First-principles data

Calculations on Ti2In2O7 (C2/m, No. 12) (biaxially strained by +2% in the (001) plane, cell otherwise fixed) with PBEsol yield a direction-averaged in-plane stress σip (positive for tension) of 5.928 GPa.

Calculations on Hf5Os4Co (P4/mmm) (+3% biaxial strain in the (001) plane) with vdW-DF3-opt2 yield a direction-averaged in-plane stress σip (positive for tension) of 12.23 GPa.